Computed values

Crystal  System  Functional  Remark  Result
low-density a-InGaZnO<sub>4</sub> model with ρ = 5.53 g·cm⁻³  O atom (bonded to 2 In and 1 Ga; 3.16 Å from the defect) at two interstitial H from a split H2 (charge 0; as one H on metal and a hydroxyl; the metals nearest to either H are Zn at 1.6 Å, Ga at 2.4 Å, Zn at 2.5 Å, Ga at 2.6 Å and Zn at 2.7 Å)  DFT (r2SCAN)  such values missed their lab check; a learned potential made the glass  ¹⁷O C_Q 5.36 MHz; quadrupole asymmetry parameter η 0.54
amorphous In-Ga-Zn-O (In:Ga:Zn = 1:4:1)  O atom (bonded to 3 Ga at 1.82 to 1.92 Å), undefected host, quenched structure no. 4  r2SCAN with semicore states  such values missed their lab check; a learned potential made the glass  ¹⁷O C_Q 5.36 MHz